DFT results

| crystal | symmetry | theory | calculated E<sub>gap</sub> [eV] |
|---|---|---|---|
| HfGeSi<sub>2</sub>O<sub>8</sub> | P2/m | HSE06@PBE | 3.84 |